Calculated properties

Task: estimate the optB86b-vdW result for a neutral native Ga interstitial in Mg6InGa5 (C2/m) (24-atom cell, from the pure elements) (remark: doubtful: it includes the strain energy of another functional's geometry).
Answer: formation energy 1.00 eV

Task: estimate the r²SCAN result for NiAl12 (001) (Im-3) (7.5 Å film).
Answer: work function 4.04 eV